Nb2O3I4 (P21/m) was studied in r2SCAN+rVV10, where its binding energy of chains equals 259 meV/Å and its binding energy of chains without the dispersion term equals 43 meV/Å.

Within r2SCAN+rVV10, trigonal Te (P3121) is found to have a binding energy of chains of 174 meV/Å.

Within r2SCAN+rVV10, SnClF (Pnma, No. 62) is found to have a binding energy of chains of 250 meV/Å.